Computed values

DFT-r2SCAN predicts that Cs3H2 (R32) has a density of 3.05 g/cm³ and a cohesive energy of 1.50 eV/atom.
DFT-PBE gives Ni2In-type MnNiGa a density of 7.95 g/cm³, an energy above competing phases of 31 meV/atom, a cohesive energy of 4.00 eV/atom and a states at Fermi level of 0.57 per eV per atom.